With r2SCAN, we obtain for Rb2TlAsF6 in R3 an electron mass (in the ab plane) of 0.86 m_e and an electron mass (along c) of 0.98 m_e. With r2SCAN, we obtain for the sodium erbium molybdenum oxide Na5ErMo4O16 in No. 88 an electron mass (in the ab plane) of 3.6 m_e and an electron mass (along c) of 7.1 m_e. With r²SCAN+rVV10, we obtain for Tl3Br2Cl in No. 71 an electron mass (along a) of 0.33 m_e, an electron mass (along c) of 0.33 m_e and an electron mass (along b) of 0.35 m_e. Calculations on the thallium neptunium bromide Tl2NpBr6 in No. 162 with r²SCAN+rVV10 yield an electron mass (in the ab plane) of 25 m_e and an electron mass (along c) of 29 m_e. With r2SCAN, we obtain for intermetallic Hf2FePtBi2 in No. 122 an electron mass (in the ab plane) of 0.15 m_e and an electron mass (along c) of 0.12 m_e. With r2SCAN, we obtain for beta-lithium beryllium silicate an electron mass (at 5° from a) of 0.57 m_e, an electron mass (along b) of 0.58 m_e and an electron mass (at 5° from the normal to the ab plane) of 0.59 m_e. Calculations on AcUHfO6 in P-31c with r²SCAN+U yield an electron mass (in the ab plane) of 4.7 m_e and an electron mass (along c) of 42 m_e. With r2SCAN, we obtain for the sodium lanthanum beryllium hydride NaLaBe2H8 in No. 147 an electron mass (in the ab plane) of 2.2 m_e and an electron mass (along c) of 8.6 m_e. With r2SCAN, we obtain for Sr(NH2)2 in I41/amd an electron mass (in the ab plane) of 0.49 m_e and an electron mass (along c) of 0.44 m_e. With r2SCAN, we obtain for intermetallic Li4SrBi2 in No. 166 an electron mass (in the ab plane) of 0.48 m_e and an electron mass (along c) of 0.25 m_e. With r2SCAN, we obtain for K2LiPO4 in No. 12 an electron mass (at 15° from [101]) of 0.59 m_e and an electron mass (across that direction) of 0.51 m_e. With r2SCAN, we obtain for Sr8PtSi2O14 in No. 5 an electron mass (along c) of 1.4 m_e and an electron mass (along b) of 37 m_e. With r²SCAN+rVV10, we obtain for Tl5I3Br2 in C2/m an electron mass (at 15° from [10−1]) of 0.35 m_e and an electron mass (across that direction) of 0.32 m_e. Calculations on the praseodymium copper oxide PrCuO2 in No. 166 with r2SCAN yield an electron mass (in the ab plane) of 0.61 m_e and an electron mass (along c) of 0.71 m_e. With r²SCAN+rVV10, we obtain for C26H26N2O3S in No. 1 an electron mass (at 2° from a) of 5.0 m_e and an electron mass (at 10° from the normal to the ac plane) of 23 m_e. With r²SCAN+U+rVV10, we obtain for MnGa2I2Br6 in C2/m an electron mass (along a) of 0.50 m_e, an electron mass (along b) of 0.71 m_e and an electron mass (along c) of 0.97 m_e.